Computed values

## titanium tungsten molybdenum boride (Ti3WMo2B4) (Amm2, no. 38), V_{B}^0 defect (site 1 of 3), 30-site supercell
OFR2 results
DOS near E_F (about ±0.4 eV): 0.444 states/eV per atom